Simulation summary

mBEEF run on tetragonal InSbSn₂ (110) surface (space group #122), film 9.3 angstroms in thickness (remark: doubtful: it includes the strain energy of another functional's geometry) finished: surface energy = 0.52 J/m2
optB88-vdW run on orthorhombic GeNbPt (001) surface (space group #62), film 3.7 angstroms in thickness (remark: doubtful: it includes the strain energy of another functional's geometry) finished: surface energy = 1.61 J/m2
PBEsol run on tetragonal Fe₂GePY (100) surface (space group #107), film 5.8 angstroms in thickness (remark: doubtful) finished: surface energy = 2.32 J/m2
PET-MAD-S 1.6 (machine-learned potential) run on Na4LiI5 (space group Immm), (010) surface, 12.7 Å film finished: surface energy = 0.12 J/m2
PBEsol run on monoclinic NbNi₂Pt₆ (001) surface (space group #12), film 11.5 angstroms in thickness finished: surface energy = 2.25 J/m2
PBEsol run on orthorhombic Mg₃MoN₃ (001) surface (space group #63), film 6.7 angstroms in thickness finished: surface energy = 1.03 J/m2
EAM (force field) run on hexagonal MoPd₅ (101̄0) surface (space group #189), film 8.3 angstroms in thickness finished: surface energy = 1.61 J/m2
r2SCAN run on cubic AgSbSn (110) surface (space group #216), film 11.9 angstroms in thickness finished: surface energy = 0.42 J/m2